1. MgPtPdAu in Pmmm: HSE06 formation energy per atom -0.62 eV per atom
2. KLiTlTaSe4 in I222: PET-OMAD-S+D3(BJ) (machine-learned potential) formation energy per atom -0.82 eV per atom
3. BaHOCl in P63mc: SG4 average volume per atom 21.4 A^3/atom
4. Al4S4TeSe in Cm: r2SCAN+D3(BJ) average volume per atom 22.6 A^3/atom
5. Ru4NiPt3P4 in P-43m: r2SCAN (remark: without LO-TO splitting) top zone-centre optical mode 430 cm⁻¹
6. NaLiSe2 in P-6m2: PBEsol formation energy per atom -0.82 eV per atom
7. CaYNi2As2 in P-3m1: HSE03+SOC N(E) within ~0.2 eV of E_F 0.216 states/eV per atom
8. HfIrCu in Cmcm, -2.25% biaxial strain in the (010) plane, other dimensions held: PET-MAD-S 1.6 (machine-learned potential) lowest zone-centre optic mode frequency (negative when imaginary) 96.38 cm⁻¹